DFT results

Formula  Case  Functional  Remark  Result
otherwise hydrogen-terminated Si(001) 2x1 surface with non-rebonded SB-type steps  reaction SiH3Cl(g) → SiH3* + Cl* (dissociative adsorption) at two neighbouring atoms of a step's edge (bare Si and bare Si), A = 4.73 nm² per surface cell  r2SCAN+rVV10  this method missed its lab check on barriers; a spin crossing wasn't calculated  activation barrier relative to the adsorbed state 0.35 eV; saddle-point energy relative to the separated reactants 0.05 eV; activation energy of the reverse reaction 2.36 eV; effective energy barrier (largest climb from any state to any later state on the path) 0.35 eV
α-cristobalite SiO2(101) terminated by 4.9 non-geminal single silanol groups per nm²  reaction O-H* + BBr3 → O-BBr2* + HBr (first ligand exchange), A = 1.63 nm² per surface cell  ωB97M-V//r2SCAN+rVV10 with a CCSD(T) cluster correction  r2SCAN+rVV10 missed its lab check on barriers  activation barrier relative to the adsorbed state 0.40 eV; saddle-point energy relative to the separated reactants -0.42 eV; reverse activation barrier measured from the adsorbed final state 0.73 eV; overall barrier height, largest energy difference between any state and a later, higher one, counting desorption 0.40 eV